DFT results

Within DFT (PBEsol), Sc2GeTe (R-3m, #166) is found to have a density of states within about 0.4 eV of the Fermi level of 0.247 states/eV per atom. The (100) surface of La3NOS2 (C2/m) (7.8 Å film) was studied in N12 (remark: doubtful: it includes the strain energy of another functional's geometry), where its surface energy equals 1.12 J/m2. A film, in (110) orientation, of Nb-Ru-Rh-Al compound NbRuRhAl (t ≈ 8 Å, outermost Al atoms replaced with Ga) was studied in DFT (PBEsol), where its density of states within about 0.2 eV of the Fermi level equals 0.597 states/eV per atom. Cd substituting for V in rutile VO2 (P42/mnm) (1 in 8) was studied in hybrid DFT (HSE06), where its spin polarisation near the Fermi level equals 100 %, its net spin moment of the cell equals 5 μB and its largest spin moment on one atom equals 1.527 μB. K2AuI5 (potassium gold iodide) (C2/m, #12) was studied in vdW-DF-cx (remark: doubtful), where its hole mass (harmonic mean over directions) equals 0.317 m_e. The (100) surface plane of Lu-Ni-In compound Lu2Ni2In (P4/mbm, #127) (7.2 Å thick layer) was studied in optPBE-vdW, where its work function equals 3.54 eV. Within vdW-DF-cx, the (010) surface plane of V-Cu compound V5Cu (Cmmm, #65) (18.0 Å thick layer) is found to have a density of states within about 0.2 eV of the Fermi level of 1.442 states/eV per atom. Within r²SCAN+rVV10, a 2D sheet of orthorhombic GeS (1L nanosheet) is found to have an energy of formation of -0.21 eV/atom. Within DFT (r2SCAN), the neutral V_In defect (site 6 of 7) in In7As3Sb4 (Cm, #8) (42-atom cell, chemical potentials of the pure elements) is found to have a defect formation energy of 2.50 eV. Within DFT (PBEsol), the (010) surface of Ru3Pt2Ag (Cm) (4.1 Å film) is found to have a surface energy of 2.51 J/m2. Within PBEsol+SOC, the (110) surface plane of Pu-Bi compound PuBi (Fm-3m, #225) (13.4 Å thick layer) (remark: not the ground state) is found to have a density of states within about 0.2 eV of the Fermi level of 3.844 states/eV per atom, a largest spin moment on one atom of 4.978 μB and a largest orbital moment on one atom, in size of 2.957 μB. Within hybrid DFT (HSE06), the Al_V defect in V2GaC MAX phase (substituted fraction x = 1/16) is found to have a density of states within about 0.4 eV of the Fermi level of 0.382 states/eV per atom. The neutral Zn_Cu defect (site 2 of 3) in Ca2Cu4ZnSi3 (calcium copper zinc silicide) (P-4m2, #115) (30-atom cell, chemical potentials of the pure elements) was studied in DFT (r2SCAN), where its defect formation energy equals 0.03 eV. The Sb_Te defect (site 1 of 3) in Cd4Hg4S5Te3 (Pm, #6) (substituted fraction x = 1/6) was studied in HSE03 (remark: doubtful), where its net spin moment of the cell equals 0.500 μB and its largest spin moment on one atom equals 0.154 μB. The Pb_Si defect (4-fold site) in Sr2MgPd4Si3 (strontium magnesium palladium silicide) (P-4m2, #115) (substituted fraction x = 1/12) was studied in rev-vdW-DF2 (remark: doubtful: it includes the strain energy of another functional's geometry), where its substitution energy equals 0.28 eV. The neutral v_C defect (site 2 of 2) in Ta3Nb2VC6 (tantalum niobium vanadium carbide) (C2/m, #12) (supercell of 36 atoms) was studied in TM, where its density of states within about 0.4 eV of the Fermi level equals 0.399 states/eV per atom. The Cd_Mg defect in Mg2Cu3Ge (magnesium copper germanide) (P6_3/mmc, #194) (substituted fraction x = 1/12) was studied in AM05 (remark: doubtful: it includes the strain energy of another functional's geometry), where its substitution energy equals 0.48 eV. Within TPSS, KTlI2 (potassium thallium iodide) (C2/m, #12) is found to have a volume of 46.3 Å³/atom. The neutral v_O defect (next to 1 V) in Y6VO12 (yttrium vanadium oxide) (R-3, #148) (38-atom cell, chemical potentials of the pure elements) was studied in DFT (PBEsol), where its defect formation energy equals -0.62 eV. Within DFT (PBEsol), the neutral He_i defect in CsPd2F5 (cesium palladium fluoride) (C2/m, #12) (supercell of 32 atoms) (remark: doubtful: it relaxed to a cell whose proportions differ from the given one's by over 8%) is found to have a density of states within about 0.4 eV of the Fermi level of 0.406 states/eV per atom. Within DFT (PBEsol), a neutral Sr vacancy in BaSr2ZnF8 (P2/m) (36-atom cell, from the pure elements) is found to have a defect formation energy of 12.17 eV. Within optPBE-vdW, MoPt4 (I4/mmm) (remark: doubtful: it includes the strain energy of another functional's geometry) is found to have an energy of formation of -0.19 eV/atom. The neutral V_Cl defect in Rb2PdBr4Cl2 (I4/mmm, #139) (36-atom cell, chemical potentials of the pure elements) was studied in DFT (LDA) (remark: doubtful: it includes the strain energy of another functional's geometry), where its defect formation energy equals 1.56 eV. The (0001) surface of Mg3BN3 (P63/m) (8.9 Å film) was studied in PBEsol+D3(BJ), where its ionization energy equals 4.86 eV. The O_N defect (site 1 of 3) in Zr6N5 (zirconium nitride) (C2/m, #12) (substituted fraction x = 1/15) was studied in DFT (PBEsol), where its density of states within about 0.4 eV of the Fermi level equals 0.377 states/eV per atom. Within SevenNet-l3i5 (machine-learned potential), the neutral V_Pb defect (site 1 of 2) in Pb3SnS4 (lead tin sulfide) (Pmn2_1, #31) (32-atom cell, chemical potentials of the pure elements) is found to have a defect formation energy of 1.23 eV. The (110) surface plane of Nb-Rh-Au compound NbRhAu (I4mm, #107) (11.9 Å thick layer) was studied in DFT (LDA), where its work function equals 4.91 eV. Within hybrid DFT (HSE06), the (001) surface of Fr4RbBr5 (Immm) (12.8 Å film) is found to have a calculated band gap of 4.45 eV. Within DFT (r2SCAN), ordered ZrSe0.5S0.5 (Pc, #7) (remark: doubtful) is found to have a refractive index at 193 nm of 2.595 and an extinction coefficient at 193 nm of 1.922. Within HSE06+D3(BJ), the neutral V_W defect in NbWS3Se (Pm, #6) (supercell of 36 atoms) is found to have a density of states within about 0.4 eV of the Fermi level of 0.354 states/eV per atom. Within DFT (PBEsol), a film, in (001) orientation, of YAgS2 (yttrium silver sulfide) (≈12-Å-thick layer with the outermost S substituted by Te, indices in the ordered crystal's lattice basis) is found to have a calculated band gap of 1.55 eV. The (100) surface plane of BaCu2Si (barium copper silicide) (Pmmn, #59) (4.2 Å thick layer) was studied in PET-OMat-S (machine-learned potential), where its surface energy equals 0.76 J/m2.